Compound & Symmetry & System & Method & Remark & Result \\
\hline
2H-WTe$_{2}$ & - & - & HSE06@PBE & doubtful: the step to a band edge, which was taken from another method's bands, may not hold here & computed E$_{g}$^dir 1.440 eV \\
NiAs-type CrSb & - & (10-10) surface, film 10.4 angstroms in thickness & GGA-PBEsol & - & electronic density of states near the Fermi level (within about 0.2 eV) 0.435 states/eV per atom; spin polarization near the Fermi level 51.52 %; maximum spin magnetic moment on a single atom 3.222 μ_B \\
monoclinic Pb$_{2}$STe & C2/m, #12 & (010) surface, film 11.0 angstroms in thickness & HSE06@PBE & doubtful: the step to a band edge, which was taken from another method's bands, may not hold here & electron affinity χ 4.14 eV \\
tetragonal ZrHfSi$_{2}$O$_{8}$ & I-4, #82 & F$_\text{O}$ (site 1 of 2), substituted fraction x = 1/16 & r2SCAN meta-GGA & - & computed width of the largest electronic gap close to E$_{F}$ 4.377 eV; computed energy gap between occupied and unoccupied states 0.030 eV \\
monoclinic Ni$_{2}$Pt$_{2}$SiGe$_{3}$ & Pm, #6 & - & r2SCAN meta-GGA & - & electronic density of states near the Fermi level (within about 0.4 eV) 0.318 states/eV per atom \\
hexagonal NbTaN$_{2}$ & P-6m2, #187 & (11-20) surface, film 10.3 angstroms in thickness & GGA-PBEsol & - & surface energy γ 2.89 J/m2 \\
monoclinic NiCoSi$_{2}$ & P2$_{1}$, #4 & (001) surface, film 8.8 angstroms in thickness & PW91 & - & electron work function 4.57 eV \\
monoclinic Sn$_{2}$Hf$_{2}$S$_{7}$Se & Cm, #8 & neutral Se$_\text{S}$ (site 1 of 5), supercell size: 24 atoms & r2SCAN meta-GGA & - & mean outward NN displacement Δr around the defect 0.008 Å; largest displacement magnitude among host-lattice atoms 0.139 Å \\
rhombohedral TaTiC$_{2}$ & R-3m, #166 & W$_\text{Ta}$, substituted fraction x = 1/8 & r2SCAN meta-GGA & - & substitutional energy 1.76 eV \\
tetragonal AgTi$_{2}$ & I4/mmm, #139 & - & DFT-LDA & - & volume per atom 16.0 Å3/atom \\
orthorhombic Pt$_{3}$Ta & Pmmn, #59 & (100) surface, film 6.8 angstroms in thickness & EAM (force field) & - & surface energy γ 1.85 J/m2 \\
K2Sb2HfS6 & P-3 & (10-10) surface, 17.6 Å film & GGA-PBE & doubtful: it includes the strain energy of another functional's geometry & surface energy γ 0.42 J/m2 \\
W2MoVS8 & Pmm2 & neutral V-on-W antisite (site 1 of 2), 24-atom cell & DFT-LDA & doubtful & electronic density of states near the Fermi level (within about 0.4 eV) 0.361 states/eV per atom \\
trigonal Al$_{2}$InSb$_{3}$ & P3m1, #156 & (11-20) surface, film 6.7 angstroms in thickness & PBEsol+D3 & - & electron affinity χ 4.58 eV \\
orthorhombic MgCaSi & Pnma, #62 & (001) surface, film 12.4 angstroms in thickness & GGA-PBE & doubtful: it includes the strain energy of another functional's geometry & surface energy γ 0.89 J/m2 \\
orthorhombic AlGa$_{2}$InSb$_{4}$ & Pmm2, #25 & neutral Va$_\text{Sb}$ (next to 2 Ga and 2 In), -1.6% biaxial strain in the (001) plane ({001} in the parent tetragonal cell), 32-atom supercell, referenced to the pure elements & GGA-PBEsol & - & defect formation energy 2.20 eV \\